Q: What does transition-state theory with Eckart tunneling on PBE0-D3(BJ)//ωB97X-D3(BJ) give for the gas-phase silylation Ru(CH2CHCH2)2(COD) + Si2H6 → Ru(CH2CHCH2)(SiH3)(COD) + SiH3CH2CHCH2 (cod: 1,5-cyclooctadiene) (remark: not checked against measurements; part of the path wasn't followed, so the barrier may be higher; a far lower saddle may exist; another path may be far faster)?
A: The log10 k at 100 °C (high-pressure limit, k in cm³ molecule⁻¹ s⁻¹) is -30.3, the log10 k at 200 °C (high-pressure limit, k in cm³ molecule⁻¹ s⁻¹) is -26.9, the log10 k at 300 °C (high-pressure limit, k in cm³ molecule⁻¹ s⁻¹) is -24.6 and the log10 k at 400 °C (high-pressure limit, k in cm³ molecule⁻¹ s⁻¹) is -23.0.

Q: What does transition-state theory with Eckart tunneling on PW6B95-D3(BJ)//ωB97X-D3(BJ) give for the gas-phase protolysis Rh(EtCp)(cod) + CH3OH → Rh(CH3O)(cod) + EtCpH (EtCpH: 1-ethylcyclopentadiene, cod: 1,5-cyclooctadiene) (remark: the same calculation in ωB97M-V missed its lab check on rates)?
A: The log10 k at 100 °C (high-pressure limit, k in cm³ molecule⁻¹ s⁻¹) is -31.1, the log10 k at 200 °C (high-pressure limit, k in cm³ molecule⁻¹ s⁻¹) is -27.4, the log10 k at 300 °C (high-pressure limit, k in cm³ molecule⁻¹ s⁻¹) is -25.2 and the log10 k at 400 °C (high-pressure limit, k in cm³ molecule⁻¹ s⁻¹) is -23.6.

Task: estimate the transition-state theory with Eckart tunneling on ωB97M-V//ωB97X-D3(BJ) result for the gas-phase protolysis SiH2Cl2 + PH3 → PH2SiH2Cl + HCl (remark: this method missed its lab check on rates).
Answer: log10 k at 100 °C (high-pressure limit, k in cm³ molecule⁻¹ s⁻¹) -35.1, log10 k at 200 °C (high-pressure limit, k in cm³ molecule⁻¹ s⁻¹) -30.4, log10 k at 300 °C (high-pressure limit, k in cm³ molecule⁻¹ s⁻¹) -27.3 and log10 k at 400 °C (high-pressure limit, k in cm³ molecule⁻¹ s⁻¹) -25.1

Q: What does transition-state theory with Eckart tunneling on ωB97M-V//ωB97X-D3(BJ) give for the ligand swap between (cod)Ru(CH2CHCH2)2 and AlCl3 in the gas phase, forming (cod)Ru(CH2CHCH2)Cl + Al(CH2CHCH2)Cl2 (cod: 1,5-cyclooctadiene) (remark: not checked against measurements; in ωB97M-V at 300 °C it's limited by the products' separation, so only an upper bound)?
A: The log10 k at 100 °C (high-pressure limit, k in cm³ molecule⁻¹ s⁻¹) is -24.3, the log10 k at 200 °C (high-pressure limit, k in cm³ molecule⁻¹ s⁻¹) is -20.5, the log10 k at 300 °C (high-pressure limit, k in cm³ molecule⁻¹ s⁻¹) is -18.1 and the log10 k at 400 °C (high-pressure limit, k in cm³ molecule⁻¹ s⁻¹) is -16.6.

Q: What does transition-state theory with Eckart tunneling on CCSD(T)//ωB97X-D3(BJ) give for CrO2Cl2(g) + (CH3)2NNH2(g) → CrO2(CH3N(CH3)NH)Cl(g) + HCl(g) (remark: the same calculation in ωB97M-V missed its lab check on rates; part of the path wasn't followed, so the barrier may be higher; its basis overbinds saddles with such heavy atoms, so the barrier is probably too low)?
A: The log10 k at 100 °C (high-pressure limit, k in cm³ molecule⁻¹ s⁻¹) is -17.6, the log10 k at 200 °C (high-pressure limit, k in cm³ molecule⁻¹ s⁻¹) is -17.2, the log10 k at 300 °C (high-pressure limit, k in cm³ molecule⁻¹ s⁻¹) is -16.9 and the log10 k at 400 °C (high-pressure limit, k in cm³ molecule⁻¹ s⁻¹) is -16.7.

Task: estimate the transition-state theory with Eckart tunneling on PBE0-D3(BJ)//ωB97X-D3(BJ) result for the gas-phase insertion WH2Cp2 + SiHCl → WH(SiH2Cl)Cp2 (remark: the same calculation in ωB97M-V missed its lab check on rates; overstated, as the saddle lies below the reactants; may be far slower at low pressure).
Answer: log10 k at 100 °C (high-pressure limit, k in cm³ molecule⁻¹ s⁻¹) -9.5, log10 k at 200 °C (high-pressure limit, k in cm³ molecule⁻¹ s⁻¹) -9.8, log10 k at 300 °C (high-pressure limit, k in cm³ molecule⁻¹ s⁻¹) -10.4 and log10 k at 400 °C (high-pressure limit, k in cm³ molecule⁻¹ s⁻¹) -10.9

Task: estimate the transition-state theory with Eckart tunneling on ωB97M-V//ωB97X-D3(BJ) result for the gas-phase abstraction Ru(MeCp)2 + OH → Ru(cyclo[C(CH2)CHCHCHCH])(MeCp) + H2O (remark: not checked against measurements; overstated, as the saddle lies below the reactants).
Answer: log10 k at 100 °C (high-pressure limit, k in cm³ molecule⁻¹ s⁻¹) -12.2, log10 k at 200 °C (high-pressure limit, k in cm³ molecule⁻¹ s⁻¹) -12.3, log10 k at 300 °C (high-pressure limit, k in cm³ molecule⁻¹ s⁻¹) -12.4 and log10 k at 400 °C (high-pressure limit, k in cm³ molecule⁻¹ s⁻¹) -12.5

Task: estimate the transition-state theory with Eckart tunneling on CCSD(T)//ωB97X-D3(BJ) result for the gas-phase protolysis RuOF4 + HBr → RuOBrF3 + HF (remark: the same calculation in ωB97M-V missed its lab check on rates; part of the path wasn't followed, so the barrier may be higher; its basis overbinds saddles with such heavy atoms, so the barrier is probably too low).
Answer: log10 k at 100 °C (high-pressure limit, k in cm³ molecule⁻¹ s⁻¹) -18.0, log10 k at 200 °C (high-pressure limit, k in cm³ molecule⁻¹ s⁻¹) -16.9, log10 k at 300 °C (high-pressure limit, k in cm³ molecule⁻¹ s⁻¹) -16.2 and log10 k at 400 °C (high-pressure limit, k in cm³ molecule⁻¹ s⁻¹) -15.6

Q: What does transition-state theory with Eckart tunneling on r2SCAN-D4//ωB97X-D3(BJ) give for the gas-phase reaction Al(CH3CH(CH3)O)(CH3)2 + H → Al(CH3CH(CH2)O)(CH3)2 + H2, an abstraction?
A: The log10 k at 100 °C (high-pressure limit, k in cm³ molecule⁻¹ s⁻¹) is -12.6, the log10 k at 200 °C (high-pressure limit, k in cm³ molecule⁻¹ s⁻¹) is -12.4, the log10 k at 300 °C (high-pressure limit, k in cm³ molecule⁻¹ s⁻¹) is -12.2 and the log10 k at 400 °C (high-pressure limit, k in cm³ molecule⁻¹ s⁻¹) is -12.0.

Q: What does transition-state theory with Eckart tunneling on CCSD(T)//ωB97X-D3(BJ) give for the protonolysis reaction SiH3F(g) + H2(g) → SiH4(g) + HF(g) (remark: the same calculation in ωB97M-V missed its lab check on rates)?
A: The log10 k at 100 °C (high-pressure limit, k in cm³ molecule⁻¹ s⁻¹) is -46.9, the log10 k at 200 °C (high-pressure limit, k in cm³ molecule⁻¹ s⁻¹) is -39.4, the log10 k at 300 °C (high-pressure limit, k in cm³ molecule⁻¹ s⁻¹) is -34.5 and the log10 k at 400 °C (high-pressure limit, k in cm³ molecule⁻¹ s⁻¹) is -31.0.

Task: estimate the transition-state theory with Eckart tunneling on r2SCAN-D4//ωB97X-D3(BJ) result for the gas-phase silylation Ni(EtCp)2 + SiH4 → Ni(EtCp)(SiH3) + EtCpH (EtCpH: 1-ethylcyclopentadiene) (remark: not checked against measurements).
Answer: log10 k at 100 °C (high-pressure limit, k in cm³ molecule⁻¹ s⁻¹) -32.4, log10 k at 200 °C (high-pressure limit, k in cm³ molecule⁻¹ s⁻¹) -28.4, log10 k at 300 °C (high-pressure limit, k in cm³ molecule⁻¹ s⁻¹) -25.7 and log10 k at 400 °C (high-pressure limit, k in cm³ molecule⁻¹ s⁻¹) -23.8

Q: What does transition-state theory with Eckart tunneling on PW6B95-D3(BJ)//ωB97X-D3(BJ) give for the protonolysis reaction Ti(OH)F3(g) + H2O(g) → Ti(OH)2F2(g) + HF(g) (remark: the same calculation in ωB97M-V missed its lab check on rates)?
A: The log10 k at 100 °C (high-pressure limit, k in cm³ molecule⁻¹ s⁻¹) is -19.8, the log10 k at 200 °C (high-pressure limit, k in cm³ molecule⁻¹ s⁻¹) is -18.6, the log10 k at 300 °C (high-pressure limit, k in cm³ molecule⁻¹ s⁻¹) is -17.7 and the log10 k at 400 °C (high-pressure limit, k in cm³ molecule⁻¹ s⁻¹) is -17.1.

Q: What does transition-state theory with Eckart tunneling on PW6B95-D3(BJ)//ωB97X-D3(BJ) (ωB97X-V for some structures) give for the gas-phase silylation NiCl2 + SiHCl3 → Ni(SiCl3)Cl + HCl (remark: not checked against measurements; needs a change of spin, so may be far slower; another path, which needs no crossing of spins, may set the rate)?
A: The log10 k_HPL (singlet pathway, T = 100 °C, k in cm³/molecule/s) is -26.2, the log10 k_HPL (singlet pathway, T = 200 °C, k in cm³/molecule/s) is -23.5, the log10 k_HPL (singlet pathway, T = 300 °C, k in cm³/molecule/s) is -21.7 and the log10 k_HPL (singlet pathway, T = 400 °C, k in cm³/molecule/s) is -20.5.

Task: estimate the transition-state theory with Eckart tunneling on PBE0-D3(BJ)//ωB97X-D3(BJ) result for the protonolysis reaction SnCl2F2(g) + HF(g) → SnClF3(g) + HCl(g) (remark: the same calculation in ωB97M-V missed its lab check on rates).
Answer: log10 k at 100 °C (high-pressure limit, k in cm³ molecule⁻¹ s⁻¹) -20.0, log10 k at 200 °C (high-pressure limit, k in cm³ molecule⁻¹ s⁻¹) -18.6, log10 k at 300 °C (high-pressure limit, k in cm³ molecule⁻¹ s⁻¹) -17.6 and log10 k at 400 °C (high-pressure limit, k in cm³ molecule⁻¹ s⁻¹) -16.9

Q: What does transition-state theory with Eckart tunneling on r2SCAN-D4//ωB97X-D3(BJ) give for the gas-phase protolysis Sc(Me-amd)Cp2 + CH3OH → Sc(Me-amd)(CH3O)Cp + CpH (Me-amd: N,N'-dimethylacetamidinate) (remark: the same calculation in ωB97M-V missed its lab check on rates)?
A: The log10 k at 100 °C (high-pressure limit, k in cm³ molecule⁻¹ s⁻¹) is -18.8, the log10 k at 200 °C (high-pressure limit, k in cm³ molecule⁻¹ s⁻¹) is -18.1, the log10 k at 300 °C (high-pressure limit, k in cm³ molecule⁻¹ s⁻¹) is -17.5 and the log10 k at 400 °C (high-pressure limit, k in cm³ molecule⁻¹ s⁻¹) is -17.1.

Q: What does transition-state theory with Eckart tunneling on PBE0-D3(BJ)//ωB97X-D3(BJ) give for SiH2(CH3)(N(CH3)2)(g) + BH3(g) → SiH3N(CH3)2(g) + BH2CH3(g) (remark: not checked against measurements)?
A: The log10 k at 100 °C (high-pressure limit, k in cm³ molecule⁻¹ s⁻¹) is -16.2, the log10 k at 200 °C (high-pressure limit, k in cm³ molecule⁻¹ s⁻¹) is -15.8, the log10 k at 300 °C (high-pressure limit, k in cm³ molecule⁻¹ s⁻¹) is -15.5 and the log10 k at 400 °C (high-pressure limit, k in cm³ molecule⁻¹ s⁻¹) is -15.3.

Q: What does transition-state theory with Eckart tunneling on r2SCAN-D4//ωB97X-D3(BJ) give for the gas-phase abstraction channel Cu(iPr-amd) + NH2 → Cu(CH3CH(CH3)NC(CH3)NC(CH3)CH3) + NH3 (iPr-amd: N,N'-diisopropylacetamidinate) (remark: not checked against measurements; in ωB97M-V at 300 °C it's limited by collisions, so only an upper bound; overstated, as the saddle lies below the reactants)?
A: The log10 k at 100 °C (high-pressure limit, k in cm³ molecule⁻¹ s⁻¹) is -9.2, the log10 k at 200 °C (high-pressure limit, k in cm³ molecule⁻¹ s⁻¹) is -9.2, the log10 k at 300 °C (high-pressure limit, k in cm³ molecule⁻¹ s⁻¹) is -9.1 and the log10 k at 400 °C (high-pressure limit, k in cm³ molecule⁻¹ s⁻¹) is -9.1.

Q: What does transition-state theory with Eckart tunneling on PBE0-D3(BJ)//ωB97X-D3(BJ) give for the gas-phase ligand exchange Nb((CH3)3CN)(N(CH3)2)3 + BCl3 → Nb((CH3)3CN)(N(CH3)2)2Cl + BCl2N(CH3)2 (remark: not checked against measurements; in ωB97M-V at 300 °C it's limited by collisions, so only an upper bound; overstated, as the saddle lies below the reactants)?
A: The log10 k at 100 °C (high-pressure limit, k in cm³ molecule⁻¹ s⁻¹) is -9.6, the log10 k at 200 °C (high-pressure limit, k in cm³ molecule⁻¹ s⁻¹) is -9.6, the log10 k at 300 °C (high-pressure limit, k in cm³ molecule⁻¹ s⁻¹) is -9.5 and the log10 k at 400 °C (high-pressure limit, k in cm³ molecule⁻¹ s⁻¹) is -9.5.

Q: What does transition-state theory with Eckart tunneling on ωB97M-V//ωB97X-D3(BJ) give for the gas-phase abstraction pathway from In(CH3)3 + O to In(CH2)(CH3)2 + OH (remark: in ωB97M-V at 300 °C it's limited by collisions, so only an upper bound; overstated, as the saddle lies below the reactants; the pair may be trapped as a complex)?
A: The log10 k at 100 °C (high-pressure limit, k in cm³ molecule⁻¹ s⁻¹) is -9.2, the log10 k at 200 °C (high-pressure limit, k in cm³ molecule⁻¹ s⁻¹) is -9.2, the log10 k at 300 °C (high-pressure limit, k in cm³ molecule⁻¹ s⁻¹) is -9.2 and the log10 k at 400 °C (high-pressure limit, k in cm³ molecule⁻¹ s⁻¹) is -9.1.

Task: estimate the transition-state theory with Eckart tunneling on PBE0-D3(BJ)//ωB97X-D3(BJ) result for the gas-phase protolysis Zr(N(CH3)2)4 + N2H4 → Zr(N(CH3)2)3(NH2NH) + HN(CH3)2 (remark: the same calculation in ωB97M-V missed its lab check on rates; overstated, as the saddle lies below the reactants).
Answer: log10 k at 100 °C (high-pressure limit, k in cm³ molecule⁻¹ s⁻¹) -13.9, log10 k at 200 °C (high-pressure limit, k in cm³ molecule⁻¹ s⁻¹) -14.2, log10 k at 300 °C (high-pressure limit, k in cm³ molecule⁻¹ s⁻¹) -14.3 and log10 k at 400 °C (high-pressure limit, k in cm³ molecule⁻¹ s⁻¹) -14.3

Q: What does transition-state theory with Eckart tunneling on r2SCAN-D4//ωB97X-D3(BJ) give for the gas-phase protolysis Ta(N(CH3)2)5 + CH3OH → Ta(N(CH3)2)4(CH3O) + HN(CH3)2 (remark: the same calculation in ωB97M-V missed its lab check on rates; overstated, as the saddle lies below the reactants)?
A: The log10 k at 100 °C (high-pressure limit, k in cm³ molecule⁻¹ s⁻¹) is -12.9, the log10 k at 200 °C (high-pressure limit, k in cm³ molecule⁻¹ s⁻¹) is -13.5, the log10 k at 300 °C (high-pressure limit, k in cm³ molecule⁻¹ s⁻¹) is -13.8 and the log10 k at 400 °C (high-pressure limit, k in cm³ molecule⁻¹ s⁻¹) is -14.0.

Q: What does transition-state theory with Eckart tunneling on CCSD(T)//ωB97X-D3(BJ) give for the protonolysis reaction Ta(CH3)3Cl2(g) + CH3SH(g) → Ta(CH3S)(CH3)3Cl(g) + HCl(g) (remark: the same calculation in ωB97M-V missed its lab check on rates; its basis overbinds saddles with such heavy atoms, so the barrier is probably too low)?
A: The log10 k at 100 °C (high-pressure limit, k in cm³ molecule⁻¹ s⁻¹) is -25.7, the log10 k at 200 °C (high-pressure limit, k in cm³ molecule⁻¹ s⁻¹) is -23.3, the log10 k at 300 °C (high-pressure limit, k in cm³ molecule⁻¹ s⁻¹) is -21.6 and the log10 k at 400 °C (high-pressure limit, k in cm³ molecule⁻¹ s⁻¹) is -20.4.

Q: What does transition-state theory with Eckart tunneling on r2SCAN-D4//ωB97X-D3(BJ) give for the gas-phase abstraction CoCl2 + SiCl3 → CoCl + SiCl4 (remark: not checked against measurements; in ωB97M-V at 300 °C it's limited by collisions, so only an upper bound; overstated, as the saddle lies below the reactants)?
A: The log10 k at 100 °C (high-pressure limit, k in cm³ molecule⁻¹ s⁻¹) is -9.6, the log10 k at 200 °C (high-pressure limit, k in cm³ molecule⁻¹ s⁻¹) is -9.5, the log10 k at 300 °C (high-pressure limit, k in cm³ molecule⁻¹ s⁻¹) is -9.5 and the log10 k at 400 °C (high-pressure limit, k in cm³ molecule⁻¹ s⁻¹) is -9.5.

Task: estimate the transition-state theory with Eckart tunneling on PW6B95-D3(BJ)//ωB97X-D3(BJ) result for the homogeneous gas reaction in which NiCl2 oxidatively adds CH4 to afford NiH(CH3)Cl2 (remark: the same calculation in ωB97M-V missed its lab check on rates; needs a change of spin, so may be far slower; may be far slower at low pressure; a path in another spin may be far faster).
Answer: base-10 logarithm of the bimolecular rate constant in cm³ molecule⁻¹ s⁻¹ for the triplet path at 100 °C in the high-pressure limit -48.9, base-10 logarithm of the bimolecular rate constant in cm³ molecule⁻¹ s⁻¹ for the triplet path at 200 °C in the high-pressure limit -40.6, base-10 logarithm of the bimolecular rate constant in cm³ molecule⁻¹ s⁻¹ for the triplet path at 300 °C in the high-pressure limit -35.2 and base-10 logarithm of the bimolecular rate constant in cm³ molecule⁻¹ s⁻¹ for the triplet path at 400 °C in the high-pressure limit -31.4

Q: What does transition-state theory with Eckart tunneling on PW6B95-D3(BJ)//ωB97X-D3(BJ) give for the gas-phase protolysis Hf(N(CH3)2)3Cp + N2H4 → Hf(N(CH3)2)2(NH2NH)Cp + HN(CH3)2 (remark: the same calculation in ωB97M-V missed its lab check on rates)?
A: The log10 k at 100 °C (high-pressure limit, k in cm³ molecule⁻¹ s⁻¹) is -19.0, the log10 k at 200 °C (high-pressure limit, k in cm³ molecule⁻¹ s⁻¹) is -18.4, the log10 k at 300 °C (high-pressure limit, k in cm³ molecule⁻¹ s⁻¹) is -18.0 and the log10 k at 400 °C (high-pressure limit, k in cm³ molecule⁻¹ s⁻¹) is -17.6.

Task: estimate the transition-state theory with Eckart tunneling on ωB97M-V//ωB97X-D3(BJ) result for the formation of CpNiH and Si(CH2CHCH2)(CH3)3 from CpNi(allyl) and SiH(CH3)3 by gas-phase ligand exchange (remark: not checked against measurements; part of the path wasn't followed, so the barrier may be higher; needs a change of spin, so may be far slower).
Answer: log10 k_HPL (singlet pathway, T = 100 °C, k in cm³/molecule/s) -29.7, log10 k_HPL (singlet pathway, T = 200 °C, k in cm³/molecule/s) -26.7, log10 k_HPL (singlet pathway, T = 300 °C, k in cm³/molecule/s) -24.6 and log10 k_HPL (singlet pathway, T = 400 °C, k in cm³/molecule/s) -23.2

Q: What does transition-state theory with Eckart tunneling on r2SCAN-D4//ωB97X-D3(BJ) give for gas-phase ligand exchange between NbHF4 and SiH4 to form NbH2F3 and SiH3F (remark: not checked against measurements)?
A: The log10 k at 100 °C (high-pressure limit, k in cm³ molecule⁻¹ s⁻¹) is -23.7, the log10 k at 200 °C (high-pressure limit, k in cm³ molecule⁻¹ s⁻¹) is -21.5, the log10 k at 300 °C (high-pressure limit, k in cm³ molecule⁻¹ s⁻¹) is -20.0 and the log10 k at 400 °C (high-pressure limit, k in cm³ molecule⁻¹ s⁻¹) is -18.9.

Q: What does transition-state theory with Eckart tunneling on CCSD(T)//ωB97X-D3(BJ) give for the gas-phase abstraction Al(CH3CH(CH3)O)(CH3)2 + H → Al(CH3C(CH3)O)(CH3)2 + H2 (remark: this method's rates of abstraction were about tenfold off measurements)?
A: The log10 k at 100 °C (high-pressure limit, k in cm³ molecule⁻¹ s⁻¹) is -15.0, the log10 k at 200 °C (high-pressure limit, k in cm³ molecule⁻¹ s⁻¹) is -14.2, the log10 k at 300 °C (high-pressure limit, k in cm³ molecule⁻¹ s⁻¹) is -13.6 and the log10 k at 400 °C (high-pressure limit, k in cm³ molecule⁻¹ s⁻¹) is -13.2.

Task: estimate the transition-state theory with Eckart tunneling on PW6B95-D3(BJ)//ωB97X-D3(BJ) result for the gas-phase addition OsO4 + SiH2Cl2 → OsO3(SiH2ClO)Cl (remark: not checked against measurements; may be far slower at low pressure).
Answer: log10 k at 100 °C (high-pressure limit, k in cm³ molecule⁻¹ s⁻¹) -28.7, log10 k at 200 °C (high-pressure limit, k in cm³ molecule⁻¹ s⁻¹) -25.6, log10 k at 300 °C (high-pressure limit, k in cm³ molecule⁻¹ s⁻¹) -23.5 and log10 k at 400 °C (high-pressure limit, k in cm³ molecule⁻¹ s⁻¹) -22.1

Q: What does transition-state theory with Eckart tunneling on r2SCAN-D4//ωB97X-D3(BJ) give for the gas-phase protolysis TiBr4 + PH3 → Ti(PH2)Br3 + HBr (remark: the same calculation in ωB97M-V missed its lab check on rates)?
A: The log10 k at 100 °C (high-pressure limit, k in cm³ molecule⁻¹ s⁻¹) is -32.4, the log10 k at 200 °C (high-pressure limit, k in cm³ molecule⁻¹ s⁻¹) is -28.2, the log10 k at 300 °C (high-pressure limit, k in cm³ molecule⁻¹ s⁻¹) is -25.4 and the log10 k at 400 °C (high-pressure limit, k in cm³ molecule⁻¹ s⁻¹) is -23.4.

Q: What does transition-state theory with Eckart tunneling on r2SCAN-D4//ωB97X-D3(BJ) give for the protonolysis reaction W(NH2)3Br2(g) + NH3(g) → W(NH2)4Br(g) + HBr(g) (remark: the same calculation in ωB97M-V missed its lab check on rates; strong spin-orbit coupling is left out)?
A: The log10 k at 100 °C (high-pressure limit, k in cm³ molecule⁻¹ s⁻¹) is -18.5, the log10 k at 200 °C (high-pressure limit, k in cm³ molecule⁻¹ s⁻¹) is -16.8, the log10 k at 300 °C (high-pressure limit, k in cm³ molecule⁻¹ s⁻¹) is -16.0 and the log10 k at 400 °C (high-pressure limit, k in cm³ molecule⁻¹ s⁻¹) is -15.4.

Q: What does transition-state theory with Eckart tunneling on ωB97M-V//ωB97X-D3(BJ) give for the gas-phase protolysis Pt(MeCp)(CH3)3 + CH3C(O)OH → Pt(CH3C(O)O)(MeCp)(CH3)2 + CH4 (remark: this method missed its lab check on rates)?
A: The log10 k at 100 °C (high-pressure limit, k in cm³ molecule⁻¹ s⁻¹) is -32.5, the log10 k at 200 °C (high-pressure limit, k in cm³ molecule⁻¹ s⁻¹) is -29.0, the log10 k at 300 °C (high-pressure limit, k in cm³ molecule⁻¹ s⁻¹) is -26.7 and the log10 k at 400 °C (high-pressure limit, k in cm³ molecule⁻¹ s⁻¹) is -25.0.